Computed values

Formula & Case & Functional & Remark & ⁶⁷Zn quadrupole coupling C_Q (eQV_zz/h) [MHz] & EFG asymmetry parameter η \\
\hline
amorphous InGaZnO_x (In/Ga/Zn molar ratio 5/1/6) & Zn atom (with a share of the trapped electrons; neighbours O at 2.00, 2.24 and 2.26 Å; H at 1.67 Å; nearest metal Zn at 2.46 Å; 1.67 Å from the defect) at an O vacancy with one H 2.7 Å away (charge -1; as H on metal; the missing O was bonded to 1 In and 3 Zn; the metals nearest to the vacant site are Zn at 1.6 Å, Zn at 1.8 Å, In at 2.0 Å, Zn at 2.2 Å and Zn at 3.1 Å) & HSE06 on r2SCAN geometries & such values missed their lab check; a learned potential made the glass; it may ionize in a larger cell; metals trap two of the electrons, and in HSE06 such forms are almost never as stable as charge +1 & 10.4 & 0.61 \\